Calculated properties

When the amorphous Sc0.5Si0.5O1.07N0.46/GaN insulator-semiconductor interface is calculated with dielectric-dependent PBE0 (remark: a learned potential made the glass), the calculated band gap of the dielectric is 5.624 eV.